Ni (space group R-3m), (10-11) surface, 10.5 Å film by DFT-PBEsol → calculated band-gap energy 0.0 eV; vs measured: bulk Ni (Fm-3m): band gap = 0 eV (a metal, no gap)